Relaxed structures from a DFT study of CoCp(CO)2 adsorbed on amorphous Al2O3 with 7.2 OH per nm²

They can include metastable forms and reference structures, such as a clean host or a free molecule. Learned potentials proposed many of the starting structures, and made any amorphous part.

A slab (Al36C7CoH19O63), relaxed in r2SCAN+rVV10 with the first 52 atoms held:
126
Lattice="10.3634 0 0 -0.0736 10.699 0 0 0 33" pbc="T T F"
H 0.559 4.656 5
H 9.607 0.713 5.199
H 5.632 10.403 5.731
O 0.467 5.129 5.829
O 9.748 10.666 5.761
H 9.216 6.821 6.071
O 5.081 10.394 6.52
H 5.85 3.325 6.611
H 1.074 0.032 6.696
O 8.667 6.339 6.703
O 9.895 2.857 6.856
O 7.309 9.059 6.923
O 7.394 1.112 7.008
O 5.21 2.731 7.013
O 2.407 3.369 7.13
Al 9.449 4.684 7.081
Al 1.776 5.05 7.104
O 2.843 6.349 7.106
Al 8.641 10.293 7.097
O 1.708 0.529 7.281
Al 1.059 2.227 7.485
Al 5.694 1.061 7.626
O 7.882 4.029 7.639
O 9.609 8.793 7.656
Al 5.698 9.097 7.78
Al 8.473 2.212 7.85
Al 8.071 7.673 7.858
O 3.776 9.044 8.201
Al 3.864 3.176 8.336
O 0.419 4.942 8.326
O 9.387 0.712 8.424
Al 3.141 7.388 8.432
O 4.031 1.361 8.509
O 6.329 7.542 8.528
Al 2.936 10.63 8.5
O 5.972 10.427 8.972
Al 6.879 4.149 9.114
O 0.801 2.328 9.245
O 5.134 4.168 9.174
Al 10.305 8.272 9.16
O 1.593 7.613 9.329
O 9.011 7.104 9.36
O 7.605 2.534 9.503
O 2.728 4.054 9.619
Al 0.226 0.58 9.739
O 4.096 6.629 9.674
Al 0.954 4.024 9.782
O 1.936 10.629 9.955
O 7.274 5.504 10.122
Al 5.875 6.843 10.183
O 9.971 9.604 10.252
Al 4.009 4.947 10.604
Al 5.889 10.121 10.642
Al 8.891 5.93 10.701
O 10.059 4.547 10.957
Al 8.021 1.816 11.088
Al 1.991 7.274 11.084
O 9.751 1.329 11.219
O 6.374 8.445 11.186
O 4.387 10.531 11.501
O 6.897 0.549 11.575
O 2.476 5.655 11.567
O 5.234 5.973 11.62
O 0.274 7.434 11.674
Al 2.548 10.402 11.684
O 4.515 3.567 11.762
Al 10.093 9.134 11.899
O 2.736 8.539 12.066
O 7.636 3.12 12.178
O 2.307 1.433 12.309
O 8.618 5.933 12.511
O 0.88 10.228 12.54
Al 0.404 1.211 12.728
Al 3.49 2.59 12.827
Al 6.013 3.327 12.773
Al 9.683 4.362 12.818
Al 7.062 8.493 12.864
Al 5.337 0.228 13.043
O 8.813 8.627 12.963
Al 2.271 5.362 13.31
Al 5.132 6.131 13.325
O 0.313 2.918 13.365
O 5.065 1.907 13.486
O 0.552 5.517 13.539
Al 9.964 7.045 13.459
H 1.253 3.254 13.673
O 2.642 3.753 13.798
O 6.49 7.139 13.809
O 6.602 9.97 13.773
O 9.403 0.926 13.938
O 6.053 4.708 13.902
O 3.499 6.57 13.878
Al 2.855 8.335 13.934
O 3.896 9.96 13.918
Al 7.642 5.628 14.093
O 0.996 8.045 14.189
O 8.656 4.145 14.339
Al 8.02 10.663 14.617
Al 9.092 2.509 14.879
O 8.857 6.749 14.941
H 3.939 10.044 14.886
H 0.893 8.257 15.125
O 7.514 1.57 15.252
H 8.558 7.591 15.339
O 2.452 1.37 15.552
O 3.024 8.542 15.722
H 6.738 1.774 15.792
O 8.422 9.458 15.806
H 3.187 7.73 16.203
C 3.353 1.466 16.262
O 9.89 2.443 16.399
H 9.037 9.711 16.497
H 0.301 2.973 16.578
O 5.133 4.355 16.849
H 6.068 9.859 16.791
C 4.963 3.232 17.03
Co 4.665 1.57 17.362
C 5.668 10.482 17.577
H 3.588 9.712 17.795
H 7.41 1.191 18.031
C 4.354 10.39 18.143
C 6.411 0.835 18.238
C 4.312 0.646 19.2
C 5.521 1.372 19.238
H 3.442 0.813 19.815
H 5.748 2.2 19.892

A slab (Al36C7CoH19O63), relaxed in r2SCAN+rVV10 with the first 52 atoms held:
126
Lattice="10.3634 0 0 -0.0736 10.699 0 0 0 33" pbc="T T F"
H 0.559 4.656 5
H 9.607 0.713 5.199
H 5.632 10.403 5.731
O 0.467 5.129 5.829
O 9.748 10.666 5.761
H 9.216 6.821 6.071
O 5.081 10.394 6.52
H 5.85 3.325 6.611
H 1.074 0.032 6.696
O 8.667 6.339 6.703
O 9.895 2.857 6.856
O 7.309 9.059 6.923
O 7.394 1.112 7.008
O 5.21 2.731 7.013
O 2.407 3.369 7.13
Al 9.449 4.684 7.081
Al 1.776 5.05 7.104
O 2.843 6.349 7.106
Al 8.641 10.293 7.097
O 1.708 0.529 7.281
Al 1.059 2.227 7.485
Al 5.694 1.061 7.626
O 7.882 4.029 7.639
O 9.609 8.793 7.656
Al 5.698 9.097 7.78
Al 8.473 2.212 7.85
Al 8.071 7.673 7.858
O 3.776 9.044 8.201
Al 3.864 3.176 8.336
O 0.419 4.942 8.326
O 9.387 0.712 8.424
Al 3.141 7.388 8.432
O 4.031 1.361 8.509
O 6.329 7.542 8.528
Al 2.936 10.63 8.5
O 5.972 10.427 8.972
Al 6.879 4.149 9.114
O 0.801 2.328 9.245
O 5.134 4.168 9.174
Al 10.305 8.272 9.16
O 1.593 7.613 9.329
O 9.011 7.104 9.36
O 7.605 2.534 9.503
O 2.728 4.054 9.619
Al 0.226 0.58 9.739
O 4.096 6.629 9.674
Al 0.954 4.024 9.782
O 1.936 10.629 9.955
O 7.274 5.504 10.122
Al 5.875 6.843 10.183
O 9.971 9.604 10.252
Al 4.009 4.947 10.604
Al 5.897 10.116 10.64
Al 8.888 5.944 10.717
O 10.044 4.548 10.948
Al 8.033 1.814 11.081
Al 1.988 7.258 11.08
O 9.754 1.315 11.226
O 6.378 8.448 11.207
O 4.396 10.538 11.491
O 6.888 0.564 11.573
O 2.479 5.643 11.572
O 5.235 5.968 11.612
O 4.524 3.545 11.745
O 0.262 7.411 11.653
Al 2.562 10.39 11.681
Al 10.102 9.115 11.896
O 2.742 8.53 12.049
O 7.68 3.121 12.185
O 2.328 1.417 12.348
O 8.595 5.927 12.536
O 0.894 10.214 12.523
Al 0.425 1.193 12.723
Al 6.035 3.346 12.732
Al 3.512 2.59 12.839
Al 9.627 4.358 12.805
Al 7.073 8.493 12.894
Al 5.371 0.234 13.022
O 8.823 8.623 12.966
O 0.29 2.915 13.325
Al 2.263 5.353 13.32
Al 5.142 6.141 13.314
O 5.112 1.915 13.498
O 0.54 5.492 13.524
Al 9.954 7.02 13.454
H 1.219 3.256 13.649
O 2.639 3.738 13.801
O 6.484 7.148 13.842
O 6.647 10.006 13.786
O 6.049 4.702 13.865
O 3.504 6.569 13.864
Al 2.856 8.328 13.917
O 3.934 9.97 13.897
O 9.486 0.895 13.996
Al 7.624 5.624 14.232
O 0.996 8.023 14.153
O 8.658 4.131 14.377
Al 8.065 10.663 14.661
Al 9.222 2.517 14.863
H 3.956 9.987 14.872
O 8.894 6.761 14.954
H 0.853 8.331 15.057
O 7.641 1.585 15.372
H 8.611 7.599 15.373
H 6.77 1.979 15.463
O 3.007 8.64 15.673
O 8.474 9.437 15.82
H 4.776 1.269 15.956
O 10.257 2.551 16.251
H 2.964 7.896 16.272
O 6.785 5.404 16.383
H 0.093 3.429 16.58
O 2.557 5.659 16.592
H 8.992 9.681 16.589
C 5.912 4.734 16.767
C 3.408 4.927 16.844
C 4.587 1.719 16.917
H 2.382 2.072 16.866
Co 4.604 3.78 17.291
C 3.327 2.142 17.39
H 6.622 1.903 17.834
C 5.558 2.069 17.907
C 3.512 2.709 18.706
C 4.879 2.65 19.029
H 2.728 3.127 19.318
H 5.344 3.01 19.933
